* LiCoO2 (P63/mmc): DFT (PBEsol) lattice constant a 2.808 Å, lattice constant c 9.516 Å, density 5.003 g/cm³, mean distance to the nearest neighbour 1.961 Å, mean distance from Co to its 6 nearest neighbours 1.907 Å [experiment: LiCoO2 (layered, R-3m): density = 5.1 g/cm³ (theoretical density)]